DFT results

Crystal & Space group & Functional & Result \\
\hline
monoclinic Na₂SrMg(PO₄)₂ & P2₁/c & r2SCAN meta-GGA & field gradient Vzz (Sr) 3.37 ×10²¹ V/m²; field gradient's asymmetry (Sr) 0.97; quadrupole coupling size (Sr) 24.9 MHz; highest NQR line (Sr) 3.81 MHz \\
orthorhombic Ta₁₄NbAl & Cmmm & r2SCAN meta-GGA & field gradient Vzz (Nb) 7.24 ×10²¹ V/m²; field gradient's asymmetry (Nb) 0.26; quadrupole coupling size (Nb) 56.0 MHz; highest NQR line (Nb) 9.28 MHz; field gradient Vzz (Al) 0.23 ×10²¹ V/m²; field gradient's asymmetry (Al) 0.24 \\
AgVF5 & C2/c & r2SCAN+U & field gradient Vzz (Ag) -2.91 ×10²¹ V/m²; field gradient's asymmetry (Ag) 0.89; field gradient Vzz (V) -6.24 ×10²¹ V/m²; field gradient's asymmetry (V) 0.02; quadrupole coupling size (V) 7.84 MHz; highest NQR line (V) 1.68 MHz \\
monoclinic Sr₂(SO₃)(SO₄) & Cm & r2SCAN meta-GGA & field gradient Vzz (Sr) 5.97 ×10²¹ V/m²; field gradient's asymmetry (Sr) 0.89; quadrupole coupling size (Sr) 44.1 MHz; highest NQR line (Sr) 6.85 MHz \\
orthorhombic ScZr₃Ni₂ & Pmc2₁ & r2SCAN meta-GGA & field gradient Vzz (Sc) -1.59 ×10²¹ V/m²; field gradient's asymmetry (Sc) 0.45; quadrupole coupling size (Sc) 8.47 MHz; highest NQR line (Sc) 1.78 MHz \\
RbK2CmV2O8 & P-3m1 & r2SCAN meta-GGA & field gradient Vzz (Rb) -2.96 ×10²¹ V/m²; field gradient's asymmetry (Rb) 0.00; quadrupole coupling size (Rb) 9.57 MHz; highest NQR line (Rb) 4.78 MHz; field gradient Vzz (K) -0.85 ×10²¹ V/m²; field gradient's asymmetry (K) 0.00 \\
ScZr2AlN & P4/mmm & r2SCAN meta-GGA & field gradient Vzz (Sc) -7.42 ×10²¹ V/m²; field gradient's asymmetry (Sc) 0.00; quadrupole coupling size (Sc) 39.5 MHz; highest NQR line (Sc) 8.46 MHz; field gradient Vzz (Zr) -16.9 ×10²¹ V/m²; field gradient's asymmetry (Zr) 0.39 \\
Cs2In6Ge3Te14 & P-3m1 & r2SCAN+rVV10 & field gradient Vzz (Cs) 2.21 ×10²¹ V/m²; field gradient's asymmetry (Cs) 0.00; quadrupole coupling size (Cs) 0.183 MHz; highest NQR line (Cs) 0.039 MHz; field gradient Vzz (In) 4.31 ×10²¹ V/m²; field gradient's asymmetry (In) 0.01 \\
orthorhombic TiWB & Fmmm & r2SCAN meta-GGA & field gradient Vzz (B) 1.26 ×10²¹ V/m²; field gradient's asymmetry (B) 0.11; quadrupole coupling size (B) 1.24 MHz; highest NQR line (B) 0.619 MHz \\
tetragonal CaPt₂Zn₄ & P4₂/mnm & r2SCAN meta-GGA & field gradient Vzz (Ca) 1.64 ×10²¹ V/m²; field gradient's asymmetry (Ca) 0.58; quadrupole coupling size (Ca) 1.62 MHz; highest NQR line (Ca) 0.334 MHz; field gradient Vzz (Zn) 6.31 ×10²¹ V/m²; field gradient's asymmetry (Zn) 0.24 \\
LaCo2Sn2 & C2/m & r2SCAN meta-GGA & field gradient Vzz (La) 3.92 ×10²¹ V/m²; field gradient's asymmetry (La) 0.37; quadrupole coupling size (La) 19.5 MHz; highest NQR line (La) 4.13 MHz \\
orthorhombic Y₂PtCuGa₄ & Amm2 & r2SCAN meta-GGA & field gradient Vzz (Cu) 1.74 ×10²¹ V/m²; field gradient's asymmetry (Cu) 0.11; quadrupole coupling size (Cu) 9.27 MHz; highest NQR line (Cu) 4.64 MHz \\
monoclinic CoPtSb₆ & C2/m & r2SCAN+rVV10 & field gradient Vzz (Co) -1.58 ×10²¹ V/m²; field gradient's asymmetry (Co) 0.51; quadrupole coupling size (Co) 16.0 MHz; highest NQR line (Co) 3.34 MHz \\
cubic Ta₆PdAu & Pm-3 & r2SCAN meta-GGA & field gradient Vzz (Ta) 10.3 ×10²¹ V/m²; field gradient's asymmetry (Ta) 0.51; quadrupole coupling size (Ta) 791 MHz; highest NQR line (Ta) 165 MHz; field gradient Vzz (Pd) 0.00 ×10²¹ V/m²; field gradient Vzz (Au) 0.00 ×10²¹ V/m² \\
tetragonal La₈Ge₅Bi & I-4 & r2SCAN meta-GGA & field gradient Vzz (Bi) 13.3 ×10²¹ V/m²; field gradient's asymmetry (Bi) 0.00; quadrupole coupling size (Bi) 136 MHz; highest NQR line (Bi) 22.6 MHz \\
tetragonal HfMoSn & I4mm & r2SCAN meta-GGA & field gradient Vzz (Hf) -8.16 ×10²¹ V/m²; field gradient's asymmetry (Hf) 0.00; quadrupole coupling size (Hf) 665 MHz; highest NQR line (Hf) 142 MHz; field gradient Vzz (Mo) -7.64 ×10²¹ V/m²; field gradient's asymmetry (Mo) 0.00 \\
tetragonal HfTi₂V & P4/mmm & r2SCAN meta-GGA & field gradient Vzz (Hf) -8.25 ×10²¹ V/m²; field gradient's asymmetry (Hf) 0.00; quadrupole coupling size (Hf) 672 MHz; highest NQR line (Hf) 144 MHz; field gradient Vzz (Ti) 1.00 ×10²¹ V/m²; field gradient's asymmetry (Ti) 0.00 \\
rhombohedral Co₄Ga₃Ge & R3 & r2SCAN meta-GGA & field gradient Vzz (Ga) -6.26 ×10²¹ V/m²; field gradient's asymmetry (Ga) 0.15; quadrupole coupling size (Ga) 25.9 MHz; highest NQR line (Ga) 13.0 MHz; field gradient Vzz (Ge) -8.33 ×10²¹ V/m²; field gradient's asymmetry (Ge) 0.00 \\
orthorhombic LaAgGa₂ & Cmcm & r2SCAN meta-GGA & field gradient Vzz (La) -1.61 ×10²¹ V/m²; field gradient's asymmetry (La) 0.23; quadrupole coupling size (La) 8.00 MHz; highest NQR line (La) 1.71 MHz; field gradient Vzz (Ag) 1.65 ×10²¹ V/m²; field gradient's asymmetry (Ag) 0.71 \\
monoclinic NiIrZn & C2/m & r2SCAN meta-GGA & field gradient Vzz (Zn) -4.75 ×10²¹ V/m²; field gradient's asymmetry (Zn) 0.10; quadrupole coupling size (Zn) 14.0 MHz; highest NQR line (Zn) 4.19 MHz \\
monoclinic Ba₆Sb₂AsTe & P2₁/c & r2SCAN+rVV10 & field gradient Vzz (Sb) 6.63 ×10²¹ V/m²; field gradient's asymmetry (Sb) 0.94; quadrupole coupling size (Sb) 87.1 MHz; highest NQR line (Sb) 23.3 MHz; field gradient Vzz (As) 4.28 ×10²¹ V/m²; field gradient's asymmetry (As) 0.62 \\
Ag3CuF8 & C222 & r2SCAN+U & field gradient Vzz (Cu) -21.4 ×10²¹ V/m²; field gradient's asymmetry (Cu) 0.06; quadrupole coupling size (Cu) 114 MHz; highest NQR line (Cu) 56.9 MHz \\
tetragonal Cs₂IrI₂Cl₄ & I4/mmm & r2SCAN+rVV10 & field gradient Vzz (Cs) 1.89 ×10²¹ V/m²; field gradient's asymmetry (Cs) 0.00; quadrupole coupling size (Cs) 0.157 MHz; highest NQR line (Cs) 0.034 MHz; field gradient Vzz (I) 59.6 ×10²¹ V/m²; field gradient's asymmetry (I) 0.00 \\
Ca2Pt2Si & Fdd2 & r2SCAN meta-GGA & field gradient Vzz (Ca) 3.58 ×10²¹ V/m²; field gradient's asymmetry (Ca) 0.92; quadrupole coupling size (Ca) 3.53 MHz; highest NQR line (Ca) 0.688 MHz; field gradient Vzz (Si) -2.40 ×10²¹ V/m²; field gradient's asymmetry (Si) 0.82 \\